## bare Cu(111), bis(ethylcyclopentadienyl)ruthenium adsorbed on a full inhibitor layer of methanethiol (bound by MeSH → CH3S* + ½ H2; 6.1 per nm²), 1.48 nm² cell
rev-vdW-DF2//r²SCAN+rVV10 results
remark: not checked against measurements
molecular adsorption energy (negative if bound): -0.70 eV

## amorphous SiO2 with 4.1 OH per nm², bis(cyclopentadienyl)dimethylhafnium adsorbed on a full inhibitor layer of acetic acid (bound by AcOH + OH* → C2H3O2* + H2O; 3.4 per nm²), 1.45 nm² cell
optB88-vdW//r²SCAN+rVV10 results
remark: not checked against measurements; one patch of a glass that a learned potential made; the slab has a lower form
molecular adsorption energy (negative if bound): -1.02 eV

## amorphous Al2O3 surface bearing 7.2 OH groups per nm², MoCl5 adsorbed on a full inhibitor layer of butylphosphonic acid (bound by BuPO3H2 + OH* → PC4H10O3* + H2O; 5.4 per nm²), 1.11 nm² surface unit cell
r²SCAN+rVV10 results
remark: not checked against measurements; one patch of a glass that a learned potential made; the reference layer relaxed to a lower form; the slab has a lower form
molecular adsorption energy (negative if bound): -0.52 eV

## clean (110) facet of W, Mo(C6H6)2 adsorbed, 1.13 nm² surface unit cell
RPBE//r²SCAN+rVV10 results
remark: not checked against measurements; a structure isn't fully relaxed; crowded by its periodic images; the adsorbed molecule has a nearly broken bond
molecular adsorption energy (negative if bound): -1.68 eV

## amorphous HfO2 surface bearing 6.7 OH groups per nm², tricarbonyl(trimethylenemethane)ruthenium adsorbed on a full inhibitor layer of bis(dimethylamino)dimethylsilane (bound by SiMe2(NMe2)2 + H* → SiC4H12N* + C2H7N; 1.7 per nm²), less one molecule per cell,, 1.19 nm² surface unit cell
r²SCAN+rVV10 results
remark: not checked against measurements; one patch of a glass that a learned potential made
molecular adsorption energy (negative if bound): -0.92 eV

## clean (100)-oriented TiN surface, bis(ethylcyclopentadienyl)ruthenium adsorbed on a full inhibitor layer of dichlorodimethylsilane (bound by SiMe2Cl2 → SiC2H6Cl* + Cl*; 1.7 per nm²), 1.78 nm² surface unit cell
r²SCAN+rVV10 results
remark: not checked against measurements
molecular adsorption energy (negative if bound): -1.02 eV

## clean (0001) facet of Ru, bis(ethylcyclopentadienyl)ruthenium adsorbed on a full inhibitor layer of methanesulfonic acid (bound by MeSO3H → CH3SO3* + ½ H2; 5.7 per nm²), 1.57 nm² surface unit cell
rev-vdW-DF2//r²SCAN+rVV10 results
remark: not checked against measurements; the reference layer relaxed to a lower form
molecular adsorption energy (negative if bound): -0.68 eV

## amorphous Si3N4 with 4.3 NH2 and 4.3 NH per nm², bis(cyclopentadienyl)ruthenium adsorbed on a full inhibitor layer of acetic acid (bound by AcOH + NH2* → C2H3O2* + NH3; 4.3 per nm²), 1.16 nm² cell
rev-vdW-DF2//r²SCAN+rVV10 results
remark: not checked against measurements; one patch of a glass that a learned potential made; the slab has a lower form
molecular adsorption energy (negative if bound): -0.67 eV